Simulation summary

r2SCAN+U run on K3V(PO4)2 (P-3m1) finished: mean Bader atomic volume of potassium = 18.1 Å3, mean Bader atomic volume of vanadium = 8.0 Å3, mean Bader atomic volume of phosphorus = 2.7 Å3, mean Bader atomic volume of oxygen = 15.1 Å3